Calculated properties

PET-MAD-S 1.6 (machine-learned potential) gives ordered NiSi0.25Ge0.75 in No. 6 (+1% isotropic strain within the (001) plane) an energy relative to the unstrained cell of 1.613 meV/atom and a mean in-plane stress, positive in tension of 1.952 GPa.

rigid-ion Morse (force field) gives Zn3SiO5 in No. 129 (+1% equibiaxial strain in (001), other strain components zero) an energy relative to the unstrained cell of 2.296 meV/atom and a mean in-plane stress, positive in tension of 3.454 GPa.

PBEsol gives an isolated sheet of MnFePBr a density of states within about 0.2 eV of the Fermi level of 0.627 states/eV per atom, a spin polarisation near the Fermi level of 57.34 % and a largest spin moment on one atom of 2.283 μB.

LDA gives GeAs2S2Te2 in I-4m2 (on the lattice of GeSb2S2Te2) a density of states within about 0.2 eV of the Fermi level of 0.616 states/eV per atom.

GW (G0W0@PBEsol) gives RbSbF6 in No. 148 (+2.4% equibiaxial strain in (10-10), other strain components zero) a calculated smallest direct gap of 9.498 eV.

EAM (force field) gives Ni2Ag3Cu11 in P3m1 a lowest optical phonon at the zone centre (negative if imaginary) of 14.61 cm⁻¹.

PBEsol predicts that CsTe2O6 in R-3m (+2% biaxial strain in the (11-20) plane) has a strain normal to the (11-20) plane of -1.076 %.

PBE predicts that ordered PbTi0.5Hf0.5O3 in No. 123 (remark: doubtful) has a mean electron mass of 0.74 m_e.

PW91 predicts that MnFeNi6 in No. 123 has a density of states within about 0.2 eV of the Fermi level of 0.732 states/eV per atom, a spin polarisation near the Fermi level of -37.84 % and a largest spin moment on one atom of 3.328 μB.

r²SCAN+D4 gives GaBNAs in P-6m2 (+2% uniaxial strain along [11-20]) an energy relative to the unstrained cell of 6.848 meV/atom and a uniaxial stress, positive in tension of 6.787 GPa.

PBE predicts that InAuAl2P4 in No. 25 (-2.4% strain applied along the [010] axis) has a density of states within about 0.2 eV of the Fermi level of 0.300 states/eV per atom.

r²SCAN+rVV10 predicts that Pt3CoGeSi3 in No. 6 (-1.5% isotropic strain within the (001) plane) has a density of states within about 0.2 eV of the Fermi level of 0.273 states/eV per atom.